underdense amorphous InGaZnO4 of density 5.53 g/cm³, O atom (bonded to 2 In and 1 Ga; 3.10 Å from the defect) at an O vacancy (charge 0; the missing O was bonded to 1 In, 1 Ga and 2 Zn; nearest metals Ga at 1.6 Å, Zn at 1.8 Å, In at 2.2 Å, Zn at 2.6 Å and Ga at 3.5 Å); HSE06 on r2SCAN geometries (remark: such values missed their lab check; a learned potential made the glass); C_Q (e²qQ/h) of ¹⁷O: 5.38 MHz
amorphous mixed oxide of indium, gallium and zinc in the atomic proportions 2:1:1, O atom (bonded to 2 In and 2 Zn at 1.97 to 2.24 Å), defect-free, quenched sample 5; r2SCAN with semicore states (remark: such values missed their lab check; a learned potential made the glass); C_Q (e²qQ/h) of ¹⁷O: -2.04 MHz